At the rVV10 level, orthorhombic FePt2Mn (Pmmm) (remark: not the ground state; without LO-TO splitting) shows a highest phonon wavenumber at q = 0 (without LO–TO splitting) of 234 1/cm.
According to MACE-MPA-0 (machine-learned potential), monoclinic Sr5BiPO2 (Cm) (remark: without LO-TO splitting) has a highest phonon wavenumber at q = 0 (without LO–TO splitting) of 320 1/cm.
According to PET-OMat-S (machine-learned potential), orthorhombic MnIr5 (Cmmm) (remark: without LO-TO splitting) has a highest phonon wavenumber at q = 0 (without LO–TO splitting) of 223 1/cm.
At the rigid-ion Morse (force field) level, BaCa3Ge4O12 (Pm) (remark: doubtful; without LO-TO splitting) shows a highest phonon wavenumber at q = 0 (without LO–TO splitting) of 951 1/cm.
At the HSE06+D3(BJ) level, monoclinic C5H12N2S (P21/c) (at p = 2 GPa) (remark: without LO-TO splitting) shows a highest phonon wavenumber at q = 0 (without LO–TO splitting) of 3396 1/cm.
According to PET-OMat-S (machine-learned potential), hexagonal Cr6CoNi (P-6m2) (remark: without LO-TO splitting) has a highest phonon wavenumber at q = 0 (without LO–TO splitting) of 323 1/cm.
According to PET-OMat-S (machine-learned potential), orthorhombic Mn2B2Sn (Cmmm) (remark: without LO-TO splitting) has a highest phonon wavenumber at q = 0 (without LO–TO splitting) of 903 1/cm.
According to GGA-PBEsol, rhombohedral RbYS2 (R-3m) (strained +2.4% in shear between [11-20] and [0001]) (remark: without LO-TO splitting) has a highest phonon wavenumber at q = 0 (without LO–TO splitting) of 269 1/cm.